DFT results

Q: What does r²SCAN+rVV10 give for the (10-11) surface of Ti2ZnN [P63/mmc]?
A: The surface energy σ is 2.2 J m-2.

Task: estimate the r²SCAN+rVV10 result for the (010) face of ScZr2Sb [Cmcm].
Answer: surface energy σ 1.1 J m-2

Q: What does r2SCAN give for the (112) surface of Ni2PdP [Cmcm] (no spin)?
A: The surface energy σ is 1.6 J m-2.

Q: What does r2SCAN give for the (100) face of Ba2PbO3 [P-1]?
A: The surface energy σ is 0.2 J m-2.

Task: estimate the r2SCAN result for the (211) face of Mn12Fe17 [I-43m].
Answer: surface energy σ 2.0 J m-2

Q: What does r²SCAN+rVV10 give for the (111) face of stannite-type CZGSe (remark: may be polar)?
A: The surface energy σ is 0.6 J m-2.

Q: What does r²SCAN+rVV10 give for the (112) face of CdZnSe2 [P-4m2]?
A: The surface energy σ is 0.5 J m-2.

Task: estimate the r2SCAN result for the (001) face of Ca4SiN4 [P21/c].
Answer: surface energy σ 1.0 J m-2

Task: estimate the r2SCAN result for the (110) face of MgPd2In3 [Cmcm].
Answer: surface energy σ 0.9 J m-2

Task: estimate the r2SCAN result for the (10-12) face of Lu4InN3 [P63/mmc].
Answer: surface energy σ 1.6 J m-2

Q: What does r2SCAN give for the (132) surface of Lu2Ge2O7 [C2/m]?
A: The surface energy σ is 1.2 J m-2.

Q: What does r2SCAN give for the (001) face of triniobium aluminide (Nb3Al) [Cmcm]?
A: The surface energy σ is 2.3 J m-2.

Q: What does r2SCAN give for the (21-30) surface of Li2CaAu3 [P63/mmc]?
A: The surface energy σ is 0.8 J m-2.

Q: What does r2SCAN give for the (21-30) face of LaNi2Rh3 [P6/mmm] (spin-unpolarized)?
A: The surface energy σ is 2.0 J m-2.

Task: estimate the r2SCAN result for the (21-30) surface of W2Ni3Si [P63/mmc].
Answer: surface energy σ 3.1 J m-2

Task: estimate the r2SCAN result for the (11-2) face of Fe5Sn [C2/m].
Answer: surface energy σ 1.8 J m-2

Task: estimate the r2SCAN result for the (101) face of Nb4VZnSb2 [I4/mcm].
Answer: surface energy σ 1.8 J m-2

Q: What does r2SCAN give for the (112) face of Sr2Zn3O5 [Immm]?
A: The surface energy σ is 1.0 J m-2.

Q: What does r2SCAN give for the (111) face of Hf2CuGa3 [Cm]?
A: The surface energy σ is 1.6 J m-2.

Task: estimate the r²SCAN+rVV10 result for the (100) face of CuHg3Cd8Te12 [P1].
Answer: surface energy σ 0.4 J m-2

Q: What does r2SCAN give for the (20-1) surface of YMg5Pd6 [Cmmm]?
A: The surface energy σ is 1.1 J m-2.

Task: estimate the r²SCAN+rVV10 result for the (21-31) face of AgPbBr3 [R3c] (remark: perhaps lowered by a distortion).
Answer: surface energy σ 0.3 J m-2

Q: What does r2SCAN give for the (150) face of CaAu2Si [Cmcm]?
A: The surface energy σ is 0.8 J m-2.

Q: What does r2SCAN give for the (10-14) face of Hf2ZnAl3 [R-3m]?
A: The surface energy σ is 2.0 J m-2.